According to RPBE on r2SCAN geometries, solute La atoms in platinum dialuminide (#225) (element-rich limits at μi = μi(pure element) or where a vacancy formation energy reaches zero, other compounds neglected) (remark: the same calculation in r2SCAN missed its lab check; may not be converged with the cell's size; this route is in doubt) has an equilibrium activation energy of diffusion by Al vacancies, from its most stable site (Pt-rich) of 0.84 eV and an equilibrium activation energy of diffusion by Al vacancies, from its most stable site (Al-rich) of 2.62 eV.